{"formula": "Si(100)-(2×1):Cl with one Cl on each dimer atom", "case": "etch step (*Si)2(*SiCl)SiCl + Cl(g) → (*Si)(*SiCl)SiCl2 + *Si• (Cl• breaking the Si-Si back bond), cell area 1.18 nm²", "xc": "r2SCAN+rVV10", "remark": "not checked against measurements; without the halogen atom's spin-orbit coupling", "adsorption energy of the unreacted molecule (negative = exothermic) [eV]": -0.27}
{"formula": "H-covered silicon (001) surface with 2×1 periodicity, apart from the reaction site, containing one subsurface Ge atom just under the reaction site", "case": "reaction SiHCl3(g) → SiHCl2* + Cl* (dissociative adsorption) at the two atoms of one dimer (bare Si and bare Si), surface supercell of 2.36 nm²", "xc": "HSE06-D3(BJ)//r2SCAN+rVV10", "remark": "not checked against measurements", "precursor-state adsorption energy before reaction (negative = bound) [eV]": -0.49, "energy of reaction, from isolated reactants to product [eV]": -2.62}
{"formula": "α-cristobalite SiO₂(101) surface with 4.9 single silanol groups/nm²", "case": "reaction O-SiH2(NEt2)* + NH2 → O-SiH2(NEtCHMe)* + NH3 (hydrogen abstraction by a radical; following O-H* + SiH2(NEt2)2 → O-SiH2(NEt2)* + HNEt2; the grafted Si is bonded to one O of the surface), simulation cell of area 1.63 nm²", "xc": "HSE06-D3(BJ)//r2SCAN+rVV10 with a ωB97M-V cluster correction", "remark": "not checked against measurements; no other adsorption site was searched", "energy of adsorption of the unreacted species (exothermic taken as negative) [eV]": -0.08}
{"formula": "β-Si₃N₄ (0001) slab with 6.0 surface NH₂ and 6.0 surface NH per square nanometer", "case": "etch step (*N)2(*NH)SiF + COF2(g) → (*N)2SiF2 + *NH(COF) (COF2 breaking the Si-N back bond (to *NH)), cell area 1.50 nm²", "xc": "rev-vdW-DF2//r2SCAN+rVV10", "remark": "not checked against measurements", "adsorption energy of the unreacted molecule (negative = exothermic) [eV]": -0.29, "reaction energy referenced to the separated reactants [eV]": 1.68}
{"formula": "otherwise H-terminated 4H-SiC(0001) with bilayer steps", "case": "reaction PH3(g) → PH2* + H* (dissociative adsorption) at two neighbouring atoms of a step's edge (bare C and bare C), surface supercell of 2.62 nm²", "xc": "ωB97M-V//r2SCAN+rVV10", "remark": "not checked against measurements", "precursor-state adsorption energy before reaction (negative = bound) [eV]": -1.80, "energy of reaction, from isolated reactants to product [eV]": -3.93}
{"formula": "Cl-covered Ge(111) with one adatom bound to each topmost Ge", "case": "etch step (*Ge)3GeCl + H2O(g) → (*Ge)3Ge(OH) + HCl(g) (H2O replacing Cl), in-plane cell area of 1.25 nm²", "xc": "r2SCAN+rVV10", "remark": "not checked against measurements", "adsorption energy of the pre-reaction complex (negative if exothermic) [eV]": -0.14, "E_rxn (non-interacting products minus non-interacting reactants) [eV]": 0.52, "energy of the adsorbed products relative to the separated reactants [eV]": 0.25, "E_des of the gaseous product [eV]": 0.27}